DFT results

Calculations on the point defect As_N (site 3 of 4) in monoclinic AlN8Sc7 (P2/m) (site fraction 1/16) with r2SCAN+rVV10 yield a substitution energy of 5.2 eV.